Simulation summary

Crystal, Space group, Method, Bulk elastic modulus [GPa]
ScAgSn, F4̄3m, r²SCAN, 85
TlAg₂AlS₄, I4̄, r²SCAN+rVV10, 64